DFT results

The etch step H2O2(g) → H2O (near the surface, with no covalent bond to it) + O (on the site's own Si and its neighbour Si), with the surface's Si-Si (the named bond) parted (the first reaction of H2O2 near the Si-Si chain bond of (*Si)(*SiH)SiF2; once the site has reacted with 1 HF) on Si(110), with one H on each top Si atom (1.25 nm² cell) was studied in HSE06-D3(BJ)//r2SCAN+rVV10 (remark: not checked against measurements), where its reactant adsorption energy (negative if bound) equals -0.28 eV and its relative energy of the product (separated reactants = 0) equals -5.47 eV.
The etch step (*O)2TiF2 + HCl(g) → (*O)TiClF2 + *OH (HCl breaking the Ti-O back bond; once the site has reacted with 1 HF; Ti in place of the reacting Si atom; the site also has a dative bond to *OH) on α-cristobalite SiO2(101) with 4.9 single silanols per nm² (1.63 nm² cell) was studied in HSE06-D3(BJ)//r2SCAN+rVV10 with a ωB97M-V cluster correction (remark: not checked against measurements), where its reactant adsorption energy (negative if bound) equals -0.30 eV and its relative energy of the product (separated reactants = 0) equals 0.03 eV.